C16H2Br2F10N4 [No. 2] (at 4 GPa) was studied in AM05 (remark: doubtful), where its me* equals 4.65 mₑ.
Mo2IrCo5 [No. 38] was studied in DFT-r2SCAN, where its magnetic moment equals 0.5 μB/atom.